sinoite (Si2ON2) was studied in DD-RSH-CAM, where its theoretical electronic band gap equals 8.24 eV. Within r2SCAN meta-GGA, Co3Pa3Sb4 (I-43d, No. 220) is found to have a mean atomic volume of 20.2 Å^3/atom.